Computed values

transition-state theory on r2SCAN+rVV10 gives the reaction SnH3* → SnH* + H2(g) (elimination from an adsorbed fragment; the group's H leaves with one of its own H atoms) at two bonded surface atoms (Si-SnH3 and Si-H) on Si(110) surface with its remaining dangling bonds terminated by H (surface cell area 1.25 nm²) (remark: not checked against measurements; a higher saddle may lie on the way; the surface rearranged as it relaxed) a log10 k (k in s⁻¹) at 400 °C of 3.6, a log10 k (k in s⁻¹) at 600 °C of 5.9, a log10 k (k in s⁻¹) at 800 °C of 7.3 and a log10 k (k in s⁻¹) at 1000 °C of 8.3.

transition-state theory on rev-vdW-DF2//r2SCAN+rVV10 predicts that the etch step (*O)SiF3 + HCl(g) + H2O(g) → *OH + H2O(g) + SiClF3(g) (HCl breaking the last Si-O back bond, with H2O as the proton's relay; once the site has reacted with 1 HF) on low-quartz SiO2 (0001) surface covered with geminal silanols at 9.7 OH groups per nm² (1.44 nm² supercell) (remark: r2SCAN+rVV10 missed its lab check on barriers; a proton is already shared or passed in the adsorbed state; the products lie above the transition state) has a log10 of the elementary-step rate constant in s⁻¹ from the adsorbed state at T = 25 °C of -11.0, a log10 of the elementary-step rate constant in s⁻¹ from the adsorbed state at T = 250 °C of -1.5 and a log10 of the elementary-step rate constant in s⁻¹ from the adsorbed state at T = 600 °C of 3.6.

transition-state theory on HSE06-D3(BJ)//r2SCAN+rVV10 gives the reaction Hf-N-H* + Si2Cl6 → Hf-N-Si(SiCl3)Cl2* + HCl (next cycle's ligand exchange; following N-H* + HfCl4 → N-HfCl3* + HCl and then N-HfCl3* + NH3 → N-HfCl2(NH2)* + HCl and then N-HfCl2(NH2)* + NH3 → N-HfCl(NH2)2* + HCl and then N-HfCl(NH2)2* + NH3 → N-Hf(NH2)3* + HCl; the grafted Hf is bonded to one N and two NH2 of the surface; SiCl3 = trichlorosilyl) on β-Si3N4 (0001) surface with NH2 and NH densities of 6.0 and 6.0 nm⁻², respectively (surface cell area 1.50 nm²) (remark: r2SCAN+rVV10 missed its lab check on barriers; a higher saddle may lie on the way; a lower path may exist; the products lie above the transition state) a log10 k_ads→TS (k in s⁻¹) at 100 °C of 5.9, a log10 k_ads→TS (k in s⁻¹) at 200 °C of 7.3, a log10 k_ads→TS (k in s⁻¹) at 300 °C of 8.2 and a log10 k_ads→TS (k in s⁻¹) at 400 °C of 8.9.

transition-state theory on HSE06-D3(BJ)//r2SCAN+rVV10 with a ωB97M-V cluster correction predicts that the reaction Cl* + H* → HCl(g) (recombinative desorption) at the two atoms of one dimer (Ge-Cl and Ge-H) on 2×1-reconstructed Ge(001), otherwise Cl-terminated (surface cell area 2.56 nm²) (remark: r2SCAN+rVV10 missed its lab check on barriers; the products lie above the transition state) has a log10 k (k in s⁻¹) at 300 °C of -2.5, a log10 k (k in s⁻¹) at 400 °C of -0.2 and a log10 k (k in s⁻¹) at 500 °C of 1.6.